A (001) slab of BaSiN₂ (Cmce) (7.7 Å film) was studied in HSE06@PBE, where its conduction band minimum below the vacuum level equals 1.11 eV.

Neutral Va_Ni in L10 FeNi (32-atom cell) was studied in PBEsol, where its density of states within about 0.4 eV of the Fermi energy equals 0.865 states/eV per atom, its spin polarization near EF equals -28.95 %, its net magnetic moment of the simulation cell (spin only) equals 50.29 μB and its largest atomic spin magnetic moment equals 2.577 μB.